According to RPBE//r2SCAN+rVV10, the reaction WF6 → WF5* + F* (dissociative adsorption) on bare MgO(100) facet (1.41 nm² supercell) (remark: not checked against measurements) has an adsorption energy prior to reaction, negative for binding of -0.63 eV, an energy of the product relative to the separated reactants of -1.78 eV and a reaction energy at the most stable site found, from separated reactants to product of -1.98 eV.
According to r2SCAN+rVV10, the etch step (*Ge)2(*GeH)Ge(OH) + H2O(g) + NH3(g) → (*Ge)2Ge(OH)2 + *GeH2 + NH3(g) (H2O breaking the Ge-Ge dimer bond, with NH3 as the proton's relay) on H/Ge(100)-(2×1) with H-Ge-Ge-H dimers (cell area 1.28 nm²) has a ΔE$_{ZPE}$ (coadsorption of both molecules, before reaction) of 0.16 eV.
According to DD-RSH-CAM, Mo replacing Ta (MoTa) in ferroelectric strontium bismuth tantalum oxide has an E$_{ZPL}$ (hole capture, initial charge 0) of 2.64 eV, a lattice relaxation energy for hole capture by the 0 charge state of 1.11 eV, an average phonon energy for hole capture in charge state 0 of 86 meV, a lower limit on the Huang–Rhys factor for hole capture by a center of charge 0 of 12.9, a classical barrier height E$_b$ for nonradiative h⁺ capture at q = 0 of 0.53 eV and a peak photon energy emitted if hole capture by the 0 charge state is radiative of 1.53 eV.
According to r2SCAN with HSE06 band edges, Sn replacing S (SnS) in cubic zinc(II) sulfide (remark: the host's gap may be too narrow) has a (2+/+) CTL above the VBM of 0.66 eV, a (2+/+) CTL below the CBM of 2.72 eV, a (+/0) CTL above the VBM of 1.62 eV, a (+/0) CTL below the CBM of 1.75 eV, a (0/-) CTL above the VBM of 2.30 eV and a (0/-) CTL below the CBM of 1.08 eV.